| crystal | symmetry | case | method | remark | result |
|---|---|---|---|---|---|
| CaMgSi | Pnma | n-type carriers | r2SCAN with spin–orbit coupling | The undoped crystal's own electrons and holes change the coefficient by 10 μV/K or more up to 10¹⁸ per cm³ at 300 K, up to 10²⁰ at 600 K and up to 10²⁰ at 900 K, and the second set's often at heavier doping and lower temperature too. Those values hang on the gap, and on giving electrons and holes the same relaxation time. r2SCAN usually makes a gap too narrow. HSE06 gives these bands a gap of 0.29 eV | Seebeck coefficient at 900 K (doping 1e+18 per cm³) -31 μV/K; Seebeck coefficient at 900 K (doping 1e+19 per cm³) -57 μV/K; Seebeck coefficient at 900 K (doping 1e+20 per cm³) -204 μV/K; Seebeck coefficient at 900 K (doping 1e+21 per cm³) -130 μV/K |
| TlAgTeO3 | Iba2 | - | r2SCAN | - | refractive indices for light polarised (along a) 2.305; refractive indices for light polarised (along b) 2.322; refractive indices for light polarised (along c) 2.352 |
| PdAuF6 | P21/c | - | r2SCAN+rVV10 | - | sizes of spin moments (with spin-orbit coupling, Au) 0.49 μB |
| protoenstatite (MgSiO3) | - | - | r2SCAN | - | mean on site force constant (Mg) 171 N/m; mean on site force constant (Si) 756 N/m; mean on site force constant (O) 341 N/m |